According to PBEsol ΔSCF on r2SCAN+rVV10 geometries, a surface Zn atom (bonded to 4 O; 1.2 Å below the adsorbate-free surface's top heavy atom) beside intact adsorbed H2S on hydroxylated wurtzite ZnO(0001) (5.6 bridging OH/nm²) (coverage 0.92 per nm²) (remark: its lab check passed, but had no case like this; the slab has an unscreened polarization field; the slab's own field lowers the top's lines by roughly 0.2 eV against the substrate's; its calibration, in a metal, may not carry over; at best metastable, as a reacted form is lower; a bond of the surface opens) has an E_B(Zn 2p3/2) (adsorbate-free surface E_vac = 0, calibrated to one experimental line) of 1024.08 eV.